r2SCAN run on Ru2Al3 (I4/mmm), C trapped at a vacancy of Ru, C next to 4 Ru and 1 Al, one Al atom moved from its own site to a site of Ru finished: d_min(C-Ru) = 2.05 angstrom, d_min(C-Al) = 2.09 angstrom, C–vacancy distance (vacancy on the nearest ideal Al site) = 0.91 angstrom